| Formula | Case | Functional | Remark | Result |
|---|---|---|---|---|
| Si(100)-(2×1) with 0.5 ML OH and 0.5 ML H, one of each per dimer, every OH on the same side of the dimer row | reaction O-H* + Hf(NEtMe)4 → O-Hf(NEtMe)3* + HNEtMe (first ligand exchange), 1.18 nm² supercell | r²SCAN+rVV10 | not checked against measurements; crowded by its periodic images | adsorption energy before reaction, E(adsorbed) − E(separated) -1.32 eV |
| α-quartz SiO2(0001) with a silanol number of 9.7 OH/nm² (all geminal) | etch step (*O)2Si(OH)2 + HCOOH(g) → (*O)Si(OCHO)(OH)2 + *OH (HCOOH breaking the Si-O back bond), cell area 1.44 nm² | r²SCAN+rVV10 | not checked against measurements | E_ads = E(surface + reactant) − E(surface) − E(reactant) -0.61 eV; product energy minus the sum of the isolated reactant energies 1.02 eV; reaction energy at the most favourable site found (product relative to separated reactants) 0.17 eV |